Ce-doped layered hexagonal Zn0.67Mg0.33O with charge-compensating cation vacancies (Ce on 2.08%, vacancies on 2.08% of cation sites), layers held flat, stress-free, one quasi-random Zn30Mg16CeO48 cell | HSE06 on r2SCAN+rVV10 geometries (remark: not checked against measurements) | energy relative to the wurtzite phase 73.8 meV per formula unit
the reaction Ru(cymene)(tmm)* → Ru(cyclo[C(CH(CH3)2)CHCHC(CH2)CHCH])(tmm)* + H* on Ru(0001) precovered with 7.5 CO per nm², 1.59 nm² cell, cymene: p-cymene, tmm: trimethylenemethane | harmonic transition-state theory on r2SCAN+rVV10//rev-vdW-DF2 (remark: the same calculation in rev-vdW-DF2 missed its lab check on clean surfaces' barriers; may be too fast, as any rise to the separated fragments isn't counted) | log10 of the forward rate constant in s⁻¹ (200 °C) 7.5 | log10 of the forward rate constant in s⁻¹ (300 °C) 8.2 | log10 of the forward rate constant in s⁻¹ (400 °C) 8.7